Within r²SCAN on r²SCAN+rVV10 geometries, the adsorbed product of the step O-SiCl3* + H2O → O-SiCl2(OH)* + HCl (earlier: SiCl4 binds at O-H and loses Cl as HCl) on α-cristobalite SiO2(101) with 4.9 single silanols per nm² (coverage 0.61 per nm²) (remark: the product may have lower forms) is found to have a shift of the vacuum level by the adsorbate (relative to the adsorbate-free surface) of 0.10 eV.

An O atom (neighbours Ga at 1.88 Å (which has 4 O), Zn at 1.91 Å (5 O), In at 2.06 Å (5 O); 2.45 Å from the defect) at an O vacancy holding one H (charge -1; as H on metal; the missing O was bonded to 1 In, 1 Ga and 2 Zn; nearest metals Zn at 1.9 Å, Ga at 1.9 Å, In at 2.3 Å, Zn at 2.4 Å and Ga at 3.5 Å) in amorphous InGaZnO4 of low density (5.53 g/cm³) was studied in LAK on r²SCAN geometries (remark: such values missed their lab check; a learned potential made the glass; it may ionize in a larger cell; metals trap two of the electrons, and in HSE06 such forms are almost never as stable as charge +1), where its quadrupole coupling C_Q of ¹⁷O equals 5.55 MHz and its field-gradient asymmetry η equals 0.18.

interstitial F at the asymmetric 52.2° grain boundary (3 -4 0)/(2 -11 10) (Σ75) in fcc Cu (site ranked 1 of 62 from the most stable by a learned potential, 1.04 solute atoms per nm²) was studied in DFT-r2SCAN, where its shortest F-Cu distance equals 2.06 Å, its Bader charge of the F solute equals -0.77 e and its Voronoi volume of the F solute equals 11.9 Å³.

Within DFT-r2SCAN, a Cl-on-P substitution (Cl_P) in zinc-blende gallium monophosphide (F-43m) (charge +2) is found to have a distance from Cl to Ga (the 4 nearest Ga) of 2.68 Å and a stretching force constant between Cl and Ga (the 4 nearest Ga) of -0.3 eV/Å².

an isolated pair of neutral C and Cs atoms (lowest electronic state found, relative to the separate atoms) was studied in scalar-relativistic LDA (remark: not checked against measurements), where its interaction energy (0.15 Å apart) equals 10705.4 eV, its interaction energy (0.2 Å apart) equals 6179.2 eV, its interaction energy (0.25 Å apart) equals 3822.6 eV, its interaction energy (0.3 Å apart) equals 2517.6 eV, its interaction energy (0.35 Å apart) equals 1753.3 eV and its interaction energy (0.4 Å apart) equals 1269.8 eV.

A Cu–H defect pair (Cu_Zn–H_i) in wurtzite zinc monoxide (P63mc) (charge 0, Cs symmetry, local vibrational mode: the 3rd highest of 4, a bend or wag of H across its bond to O) was studied in DFT-r2SCAN, where its isotope shift of the harmonic wavenumber (¹⁸O in place of ¹⁶O at an O 0.99 Å from the defect's H) equals -3.3 cm-1.

Within transition-state theory on rev-vdW-DF2//r²SCAN+rVV10, the reaction GaCH3(g) + H* → GaH(CH3)* (insertion in a surface bond) at a surface Si atom on H-Si(110) surface (1.25 nm² cell) (remark: not checked against measurements) is found to have a log10 of the rate constant of crossing the barrier in s⁻¹ (from the adsorbed state, 800 °C) of 9.3.

Within r²SCAN + T-matrix and Boltzmann transport, H in an interstitial position (H_i) in c-boron monophosphide (charge +1, no free-carrier scattering, 1e20 defects/cm³, 300 K, relaxation-time approximation) (remark: this method missed its lab check on dopants that give free carriers; rough, as an atom is too loosely held to be harmonic; its structure depends on the supercell's size) is found to have a phonon frequency (below which 50% of the heat is carried) of 4.1 THz and a phonon mean free path (below which 50% of the heat is carried) of 360 nm.

an adlayer of atomic Cl on Al/Rh-terminated RhAl(110) (1.01 nm² cell) was studied in RPBE//rev-vdW-DF2 (remark: not checked against measurements; the surface itself rearranges), where its mean formation energy per adsorbate (9.9 per nm², against Cl2(g)) equals -1.21 eV.

A N–Sr defect pair (N_O–Sr_Hf) in m-hafnium(IV) oxide (charge +2, at a 3-fold site of O, C1 symmetry, local vibrational mode: the 2nd highest of 2) was studied in DFT-r2SCAN (remark: its lab check passed, but had no case like this), where its harmonic wavenumber equals 871 cm-1, its harmonic wavenumber (96-site cell, one k-point) equals 855 cm-1 and its harmonic wavenumber (¹⁵N in place of ¹⁴N at the defect's N) equals 855 cm-1.

The etch step XeF2(g) → 2 F (each on 1 Ge) + Xe (near the surface, with no covalent bond to it) (XeF2 breaking its Xe-F bond) on clean Ge(100)-p(2×2) surface with buckled dimers (1.28 nm² cell) was studied in r²SCAN+rVV10, where its zero-point correction to the reaction energy (from the separated reactants to the product) equals 0.02 eV.

a rutile TiO2 supercell (8 formula units) with 1 Ge substituting for Ti ((101) film clamped to the lattice of MoO2, space group P1, the ideal rutile cell's axes) was studied in r²SCAN+rVV10 (remark: this method missed its lab check; the cell is polar, so this may be a frozen ferroelectric's response; r2SCAN+rVV10 missed a lab check of how strain shifts anatase's soft mode; undoped rutile TiO2 comes out much too soft), where its soft-mode frequency along a equals 57 cm-1, its soft-mode frequency along b equals 100 cm-1, its soft-mode frequency along c equals 110 cm-1, its soft-mode share of the ionic permittivity along a equals 0.19, its soft-mode share of the ionic permittivity along b equals 0.47 and its soft-mode share of the ionic permittivity along c equals 0.40.

Within ωB97X-D3(BJ), gaseous BeH2 (name: beryllium dihydride) is found to have a Be-H distance (center to ligand) of 1.338 Å and a H-Be-H angle of 180 degrees.

An O atom (bonded to 1 Ga and 3 Zn; 2.68 Å from the defect) at an O vacancy holding two H (charge 0; as two H on metals; the missing O was bonded to 2 Ga and 1 Zn; nearest metals Zn at 1.9 Å, Ga at 1.9 Å, Ga at 2.1 Å, Ga at 3.0 Å and Ga at 3.1 Å) in amorphous In-Ga-Zn oxide (In:Ga:Zn = 1:1:4) was studied in DFT-r2SCAN (remark: such values missed their lab check; a learned potential made the glass; includes a lasting rearrangement of the glass), where its quadrupole coupling C_Q of ¹⁷O equals 1.87 MHz and its field-gradient asymmetry η equals 0.73.

Within r²SCAN-D4/SMD//B3LYP-D4 with no outer waters, the aqueous conversion of [Pb(NH2OH)2(H2O)3]²⁺ (roughly square pyramidal, singlet, ligand bound by 1 O on N and 1 amine N, protonated at O on N and amine N) to [Pb(NH2OH)2(H2O)2]²⁺ (seesaw, singlet, ligand bound by 1 O on N and 1 amine N, protonated at O on N and amine N) (balanced by liquid water; ligand, in any protonation state: hydroxylamine) (remark: not checked against measurements) is found to have a standard Gibbs energy change at 25 °C of -0.4 kJ/mol.

the Y(SH)⁻ + SH channel of dissociative attachment to Y(SH)2 in the gas phase was studied in r²SCAN-D4//ωB97X-D3(BJ) (remark: not checked against measurements), where its thermochemical threshold energy at 0 K equals 2.97 eV.

the splitting of SiH3CH2CHCH2* into CH2CHCH2* and SiH3* on the NiSi2(111) surface with silicon as the outermost layer was studied in harmonic transition-state theory on r²SCAN+rVV10//rev-vdW-DF2 (remark: the same calculation in rev-vdW-DF2 missed its lab check on barriers), where its log10 of the forward rate constant in s⁻¹ (200 °C) equals 1.1, its log10 of the forward rate constant in s⁻¹ (300 °C) equals 3.2, its log10 of the forward rate constant in s⁻¹ (400 °C) equals 4.7, its log10 of the backward rate constant in s⁻¹ (300 °C, per site at unit coverages) equals -1.3 and its log10 of the reaction probability per collision from the gas (300 °C) equals -4.8.

gaseous WCl5(NH2) (name: amidopentachlorotungsten) was studied in ωB97M-V//ωB97X-D3(BJ), where its change in the cation's energy on relaxing from the neutral's geometry equals -0.99 eV and its change in the anion's energy on relaxing from the neutral's geometry equals -0.28 eV.

Within LAK on r²SCAN geometries, an In atom (neighbours O at 2.04, 2.08, 2.08 and 2.17 Å; nearest metal Zn at 3.04 Å; 2.03 Å from the defect) at an O vacancy (charge +1; the missing O was bonded to 3 In; nearest metals In at 1.8 Å, In at 2.0 Å, In at 2.2 Å, In at 3.6 Å and In at 3.6 Å) in In-Zn-O in the amorphous phase (In:Zn at. ratio 5:1) (remark: not checked against measurements; a learned potential made the glass; the isotropic part lacks core polarization; this form is never the stable one in HSE06) is found to have an isotropic ¹¹⁵In hyperfine coupling of 133 MHz, a principal ¹¹⁵In hyperfine value (smallest in size) of 108 MHz, a principal ¹¹⁵In hyperfine value (middle in size) of 112 MHz and a principal ¹¹⁵In hyperfine value (largest in size) of 180 MHz.

Within DFT-PBEsol, polar orthorhombic (Pca21) Hf0.25Zr0.75O2 with Ce on 6.25% of the cation sites (stress-free, one quasi-random Zr23Hf7Ce2O64 cell, lowest unconstrained path found for polarization reversal in 32 formula units) (remark: not checked against measurements; its saddle is one of uniform reversal) is found to have a switching barrier of 36.3 meV per formula unit.

Within RPBE, tetragonal Ru2Al3 (I4/mmm) (Os2Al3-type structure, in tension along [100], other stresses relaxed) is found to have a true tensile stress (at 11.9% tensile strain) of 18.9 GPa, a true tensile stress (at 12.5% tensile strain) of 18.8 GPa, a true tensile stress (at 13.1% tensile strain) of 18.3 GPa, a true tensile stress (at 13.8% tensile strain) of 17.9 GPa and a true tensile stress (at 15% tensile strain) of 16.7 GPa.

Cr-substituted polar orthorhombic Hf0.5Zr0.5O2 with Cr on 6.25% of cation sites and 1.56% of the O sites vacant to compensate it (stress-free, one quasi-random Hf15Zr15Cr2O63 cell) was studied in DFT-PBEsol, where its mean static permittivity (at fixed strain) equals 23.8, its static permittivity along the long axis a (at fixed strain) equals 20.9, its static permittivity along b (at fixed strain) equals 25.7 and its static permittivity along the polar axis c (at fixed strain) equals 24.7.

SnCl4 on hydroxylated anatase TiO2(001) with 4.7 terminal OH per nm² (coverage 0.78 per nm², intact) was studied in RPBE-D3//r²SCAN+rVV10 (remark: not checked against measurements; the real surface's reconstruction is left out), where its adsorption energy (negative if bound) equals -0.59 eV.

6R-calcium disilicide (R-3m) (averaged over orientations, single crystal with fully diffuse surfaces) was studied in RPBE + a Boltzmann size-effect model (remark: not checked against measurements; its bulk resistivity comes from a calculation that missed its lab check), where its thin-film resistivity at 295 K (5 nm thick) equals 80.7 μΩ cm, its thin-film resistivity at 295 K (10 nm thick) equals 56.3 μΩ cm, its thin-film resistivity at 295 K (20 nm thick) equals 42.9 μΩ cm and its thin-film resistivity at 295 K (50 nm thick) equals 34.4 μΩ cm.